According to TPSS, ZnSiN₂ (R3m) has a mean electron mass of 0.22 electron masses.